First-principles data

* Pt3Zn–germanium(111) interface: r2SCAN interfacial energy γ -0.49 J m-2
* ScPd–H-terminated diamond(111) interface: r2SCAN interfacial energy γ 0.25 J m-2
* TiN on Si(111): r2SCAN interfacial energy γ 2.05 J m-2
* platinum dialuminide–6H-SiC(000-1) interface: r2SCAN interfacial energy γ 1.99 J m-2
* ErPt2 on InGaP2(001): r2SCAN interfacial energy γ 0.19 J m-2
* V3Sn on diamond(110): r2SCAN interfacial energy γ 2.79 J m-2
* silver–α-Ga2O3(0001) interface: r2SCAN interfacial energy γ 1.44 J m-2
* RhGa–AlGaAs2(001) interface: r2SCAN interfacial energy γ 0.87 J m-2
* dizirconium silicide–silicon(001) interface, with Ga segregation: r2SCAN interfacial energy γ 0.59 J m-2
* yttrium dicarbide–diamond(001) interface: r2SCAN interfacial energy γ 3.07 J m-2
* Gd3Si5–germanium(110) interface: r2SCAN interfacial energy γ 0.15 J m-2
* Zr2Pd–zinc oxide (10-10) interface: r2SCAN interfacial energy γ -2.22 J m-2